Simulation summary

RaS (Fm-3m) | SCAN+rVV10 | volume: 36 Å3/atom
Cs3RbS2 (#115), at 0.5 gigapascals | DFT-PBEsol | volume: 40 Å3/atom